DFT results

r²SCAN+rVV10 with HSE06 band edges run on ErPrH2Cl4 [P-6m2], Er self-interstitial, atomic chemical potentials pinned by the products of host decomposition (remark: further charges may be stable) finished: formation energy with the Fermi level at midgap = -0.23 eV
r2SCAN run on Cu2Er2O5 [Pna2_1], (001) facet, top layer half a plane of O, then Cu finished: γ_avg = 1.14 J m⁻², depth of empty surface states below the conduction band minimum = 0.85 eV, mean surface stress (fxx + fyy)/2 (tension positive) = -0.7 N/m
r2SCAN run on monoclinic ZrO2, Cl incorporated on the O sublattice neighboring N incorporated on the O sublattice finished: metastable (+4/+3) defect level above the top of the valence band = 0.43 eV, metastable (+1/0) defect level above the top of the valence band = 0.89 eV
r²SCAN+rVV10 with HSE06 band edges run on beta-HgS, antisite S on the Hg sublattice, under the most favorable growth conditions for the defect (remark: further charges may be stable) finished: defect formation energy at the valence band maximum (q = +2) = 0.79 eV, defect formation energy at the valence band maximum (q = +1) = 0.93 eV, defect formation energy at the valence band maximum (q = 0) = 1.22 eV
r²SCAN with HSE06 band edges run on TiAl4O8 [C2/m], Ga incorporated on the Ti sublattice, under the most favorable growth conditions for the defect (remark: further charges may be stable) finished: defect formation energy at the valence band maximum (q = +1) = 1.77 eV, defect formation energy at the valence band maximum (q = 0) = 1.30 eV, defect formation energy at the valence band maximum (q = -1) = 2.90 eV
r2SCAN run on Nb5Si3 [I4/mcm], (101) facet, top layer half a plane of Nb, then Si finished: work function Φ = 3.97 eV
HSE06 run on KH [Fm-3m], interstitial H finished: (+1/-1) defect level above the top of the valence band = 3.09 eV, (+1/-1) defect level below the bottom of the conduction band = 1.41 eV
r²SCAN with HSE06 band edges run on rock-salt CaO [Fm-3m], Na on Ca's site (remark: further charges may be stable) finished: full width at half maximum of the emission band at 300 K for electron capture at charge 0 = 0.56 eV
HSE06 run on Sn3S4 [C2/m] finished: theoretical single-layer band gap = 1.58 eV
r²SCAN+rVV10 with HSE06 band edges run on Zn2CdMgSe4 [I-42m], N incorporated on the Se sublattice (remark: further charges may be stable) finished: (0/-1) defect level above the top of the valence band = 0.34 eV, (0/-1) defect level below the bottom of the conduction band = 2.09 eV
r2SCAN run on ZrBe2 [P6/mmm], dilute La solute (remark: it replaces Zr) finished: solution energy E_sol at solute saturation = 2.01 eV, solute relaxation volume = 10.2 Å³ per solute atom
HSE06 run on monoclinic HfO2 [P2_1/c], Lu incorporated on the Hf sublattice neighboring Sr incorporated on the Hf sublattice (remark: the host may rearrange around Lu_Hf–Sr_Hf(-1); the host may rearrange around Sr_Hf(0)) finished: pair binding energy (Lu_Hf⁻¹ + Sr_Hf⁰ → (Lu_Hf–Sr_Hf)⁻¹, positive if bound) = 0.57 eV